An O atom (in C7H5CoO2; bonded to C, and to Si of the surface) of reacted CoCp(CO)2 (inserted into a surface Si-Si bond) on Si(100)-(2×1), with one F on each dimer atom (coverage 0.85 per nm²) was studied in HSE06 ΔSCF on r2SCAN+rVV10 geometries (remark: not checked against measurements; other products may be lower), where its core-level O 1s binding-energy shift (relative to O bonded to C in gaseous CoCp(CO)2) equals -1.06 eV.
Within r2SCAN+rVV10//rev-vdW-DF2, the reaction cyclo[CH2CH2CHCHCH]* → CpH* + H* on Si-terminated C54-TiSi2(111) (remark: not checked against measurements) is found to have a ΔE_r (each adsorbed species calculated separately) of 0.28 eV.
the +2 charge state of a peroxide created by self-trapping of holes in a-Ga-Zn-O (Ga-to-Zn ratio of 5 to 1) (on atoms within a few Å of an O site at the top of the valence band, originally bonded to Ga at 1.75 Å, Ga at 1.79 Å, Fermi level at the conduction band minimum, against the perfect film) was studied in DD-PBE0 (remark: a learned potential made the glass; not checked against measurements, and a related check on crystals missed; one site in one model), where its E^f (q = +2) equals 6.07 eV.
Within HSE06-D3(BJ)//r2SCAN+rVV10, the reaction O-H* + Si(nPr)Cl3 → O-SiCl3* + C3H8 (first ligand exchange) on α-cristobalite SiO2(101) with 4.9 single silanols per nm² (1.63 nm² cell) (remark: r2SCAN+rVV10 missed its lab check on barriers) is found to have an activation barrier relative to the adsorbed state of 1.99 eV, an apparent barrier referenced to separated reactants of 1.32 eV, a reverse activation energy from the adsorbed products of 2.96 eV and a max(E_j − E_i) over all states i and later states j of the reaction path, including the desorbed state of 1.99 eV.
Within rev-vdW-DF2, the dissociation of adsorbed CHNH into adsorbed CNH and H on Ni(111) is found to have a length of the breaking C-H bond in the transition state of 1.35 Å, a magnitude of the imaginary vibrational wavenumber at the saddle point, slab kept rigid of 69 cm⁻¹, a net charge on the adsorbate at the saddle point (Bader partitioning) of -0.33 e and a ZPE(TS) − ZPE(reactant state) of -0.16 eV.
Within PBEsol on r2SCAN geometries, copper interstitial in amorphous TiSi (relaxed from the largest voids, site-averaged) (remark: the same calculation in r2SCAN missed its lab check; a learned potential made the glass; other atoms move most in some hops; single hops understate the barrier to diffusion) is found to have a migration barrier of the lowest-energy single hop, relative to its starting site of 1.43 eV and an insertion energy at the transition state of the easiest hop, with respect to bulk Cu of 1.41 eV.
Within r2SCAN+rVV10 on r2SCAN geometries, one impact of a neutral 15 eV Ar atom on rearranged a-Si3N4 slab with NH2 and NH species (incident along the normal, on a line that passes 1.12 Å from N 4.2 Å below the top and 0.41 Å from Si 5.2 Å below the top, slab at 0 K, at the moment of the greatest force on the projectile) (remark: not checked against measurements; one trajectory, not a mean; a learned potential made the glass) is found to have a relative potential energy (reference: substrate at rest, projectile far from the surface) of 5.28 eV.
Within ωB97M-V//ωB97X-D3(BJ), gaseous GeMe3(NSi2H6) (name: (disilylamino)trimethylgermane) (remark: not checked against measurements) is found to have a VIE of 8.99 eV and an ionization energy (adiabatic) of 8.45 eV.
gaseous Ge(OH)(dmamp)⁻ (doublet, rearranged, anion of: (1-dimethylamino-2-methyl-2-propoxo)(hydroxo)germanium) was studied in ωB97X-D3(BJ) (remark: the ion is at best metastable), where its charge on the Ge atom from Hirshfeld population analysis (HPA) equals -0.20 e and its net Hirshfeld spin population at the Ge site equals 0.81.
Within harmonic transition-state theory on rev-vdW-DF2, Ni(CH2CHCH2)* → Ni(CH2CHCH)* + H* on Al/Ni-terminated NiAl(110) (remark: this method missed its lab check on barriers) is found to have a lg(k_fwd/s⁻¹) at 200 °C of 0.4, a lg(k_fwd/s⁻¹) at 300 °C of 2.4, a lg(k_fwd/s⁻¹) at 400 °C of 3.9 and a log10(k_rev/s⁻¹) at 300 °C, per site at unit coverages of 6.9.
Within DFT-r2SCAN, oxygen vacancy (V_O) close to the interface between amorphous HfO2 and amorphous InGaZnO4 (with the Fermi level at the a-InGaZnO4 VBM and O2 molecules as reference state, 6.3 Å into a-InGaZnO4 from interface 1, bonds to 2 gallium and 1 indium) (remark: one site in one model; includes a wider rearrangement of the stack; not converged with the cell's size; not checked against measurements) is found to have a defect formation energy E_f for q = 0 of 3.95 eV.
Within DFT-PBEsol, polar orthorhombic (Pca21) Hf0.5Zr0.5O2 with Y on 12.5% of the cation sites and compensating vacancies on 3.12% of the O sites (ε_biax = +2%, (001) film, one Hf14Zr14Y4O62 SQS, monodomain, axes: 1 long, 3 along P (P = 0 in fluorite)) (remark: not checked against measurements) is found to have a d33,eff of a clamped film along the film normal of -4.72 pm/V.